compound; symmetry; system; theory; remark; cleavage energy [J/m2]
Ge4SSeTe2; Pm, #6; ultrathin sheet, 2 layers thick; rev-vdW-DF2; doubtful; 0.44